Computed values

Pb4Zr2Sb2O13 (Imm2) by r²SCAN -> enthalpy of formation -2.13 eV atom⁻¹
La<sub>2</sub>IrTe (#160) by r2SCAN+rVV10 -> enthalpy of formation -1.24 eV atom⁻¹
Ba<sub>2</sub>AgBi (#225) by r2SCAN+rVV10 -> enthalpy of formation -0.79 eV atom⁻¹
HoWC<sub>2</sub> (#62) by r²SCAN -> enthalpy of formation -0.43 eV atom⁻¹
BaCuCr<sub>2</sub>O<sub>8</sub> (#2) by r2SCAN+U -> enthalpy of formation -1.90 eV atom⁻¹
Sc3Ru2Ga (P4/mmm) by r²SCAN -> enthalpy of formation -0.68 eV atom⁻¹
Co3ZnAl4 (P4/mmm) by r²SCAN -> enthalpy of formation -0.39 eV atom⁻¹
Y<sub>2</sub>Au<sub>3</sub>ZnAl<sub>4</sub> (#115) by r²SCAN -> enthalpy of formation -0.72 eV atom⁻¹
Na<sub>3</sub>Ca<sub>2</sub>TaS<sub>6</sub> (#12) by r²SCAN -> enthalpy of formation -1.71 eV atom⁻¹
Y<sub>7</sub>Ir<sub>2</sub>Se<sub>2</sub> (#44) by r²SCAN -> enthalpy of formation -1.16 eV atom⁻¹
La2Rh2Bi (P4/mbm) by r²SCAN -> enthalpy of formation -0.83 eV atom⁻¹
La<sub>6</sub>AgAu (#139) by r²SCAN -> enthalpy of formation -0.30 eV atom⁻¹
MoRu<sub>5</sub>Si<sub>4</sub> (#123) by r²SCAN -> enthalpy of formation -0.55 eV atom⁻¹
SrCo2Zn9 (I41/amd) by r²SCAN -> enthalpy of formation -0.13 eV atom⁻¹
ordered Ga<sub>0.75</sub>Al<sub>0.25</sub>Se (#186) by r2SCAN+rVV10 -> enthalpy of formation -0.72 eV atom⁻¹
K<sub>3</sub>NaIrO<sub>6</sub> (#167) by r²SCAN -> enthalpy of formation -1.29 eV atom⁻¹